DFT results

Q: What does rev-vdW-DF2 give for Pd3/4H-SiC(0001):H (one H on each top-layer Si) (lowest-energy motif found, surface reactions not excluded) (remark: the same calculation in r2SCAN+rVV10 missed its lab check; it reacts with the surface, and a lower structure may well be missing)?
A: The binding energy per atom relative to isolated adatoms (positive = bound) is 0.61 eV, the E$_f$/atom, referenced to the bulk metal is 0.98 eV and the binding energy per atom relative to free atoms (positive = bound) is 3.04 eV.

Q: What does r²SCAN give for vacancy-assisted manganese migration in NbAl$_3$ [I4/mmm, no. 139] (on the Al sublattice, in a pair with one Al vacancy)?
A: The Bader charge of Mn in the lowest-energy configuration is -0.17 e, the Mn magnetic moment in the lowest-energy configuration is 3.67 μ_B, the defect relaxation volume in the ground state is -1.2 Å3, the minimum Mn-Al distance in the ground state is 2.69 Å and the minimum Mn-Nb distance in the ground state is 2.87 Å.